HSE06 run on Pb7S4Se3 in C2/m, neutral S-on-Se antisite (site 1 of 2), 42-atom cell finished: mean outward relaxation of the nearest neighbours around the defect = -0.059 Å, largest atomic shift in the host crystal = 0.060 Å
r2SCAN run on ZrNb3CN3 in P3m1, neutral carbon-on-nitrogen antisite (site 1 of 3), supercell of 32 atoms finished: mean outward relaxation of the nearest neighbours around the defect = -0.013 Å, largest atomic shift in the host crystal = 0.017 Å
r2SCAN run on Mg2Zn4SSe5 in P3m1, neutral zinc-on-magnesium antisite (site 1 of 2), supercell of 48 atoms finished: mean outward relaxation of the nearest neighbours around the defect = -0.076 Å, largest atomic shift in the host crystal = 0.116 Å
PBEsol run on Mn3FeP2 in Pmc2_1, neutral vacancy on the manganese sublattice (15-fold site), supercell of 24 atoms finished: mean outward relaxation of the nearest neighbours around the defect = -0.006 Å, largest atomic shift in the host crystal = 0.102 Å
r2SCAN run on Ti4Nb3N7 in C2/m, neutral vacancy on the niobium sublattice (site 2 of 2), supercell of 42 atoms finished: mean outward relaxation of the nearest neighbours around the defect = 0.004 Å, largest atomic shift in the host crystal = 0.137 Å
r²SCAN+rVV10 run on TaNbW2Se8 in P3m1, neutral vacancy on the selenium sublattice (site 2 of 8), supercell of 36 atoms finished: mean outward relaxation of the nearest neighbours around the defect = -0.047 Å, largest atomic shift in the host crystal = 0.050 Å
r2SCAN run on Rh2Te in P31m, neutral vacancy on the tellurium sublattice (site 1 of 2), supercell of 27 atoms finished: mean outward relaxation of the nearest neighbours around the defect = -0.205 Å, largest atomic shift in the host crystal = 0.513 Å
r2SCAN run on YSc3Al2N6 in P-3m1, neutral vacancy on the yttrium sublattice, supercell of 48 atoms finished: mean outward relaxation of the nearest neighbours around the defect = 0.078 Å, largest atomic shift in the host crystal = 0.110 Å
r²SCAN+rVV10 run on Mo2SSeTe2 in Pm, neutral sulfur-on-molybdenum antisite (next to 1 S, 1 Se and 4 Te), supercell of 36 atoms finished: mean outward relaxation of the nearest neighbours around the defect = 0.066 Å, largest atomic shift in the host crystal = 0.195 Å
r²SCAN+D3(BJ) run on HfSn2S3Se3 in R3, neutral vacancy on the selenium sublattice, supercell of 36 atoms finished: mean outward relaxation of the nearest neighbours around the defect = 0.297 Å, largest atomic shift in the host crystal = 0.334 Å
rVV10 run on Ca2HfThBr12 in Pmm2, neutral vacancy on the bromine sublattice (site 1 of 8), supercell of 32 atoms finished: mean outward relaxation of the nearest neighbours around the defect = 0.240 Å, largest atomic shift in the host crystal = 0.247 Å
PBEsol run on FeRh2Co in I-4m2, neutral Co vacancy, 32-atom cell finished: mean outward relaxation of the nearest neighbours around the defect = -0.018 Å, largest atomic shift in the host crystal = 0.024 Å